Simulation summary

Calculations on Li2TiBO5 [#129] with DFT-r2SCAN yield a crystal density of 3.07 g/cm^3, a formation energy with respect to competing phases of 142 meV per atom, a cohesive energy of 5.65 eV atom⁻¹ and a N(E_F) of 0.27 per eV per atom.

With r2SCAN+U, we obtain for Sr2CoO3Cl [#13] a magnetic moment of 0.00 μB per atom.